Computed values

Formula & Space group & Method & Frequency of the strongest IR mode [cm-1] & Integrated molar absorption coefficient of the strongest IR band [km/mol] & Summed IR intensity ΣI_IR [km/mol] & Frequency of the highest polar LO mode [cm-1] \\
\hline
SiPN3 & P21 & DFT (r2SCAN) & 1328 & 1583 & 7251 & 1485 \\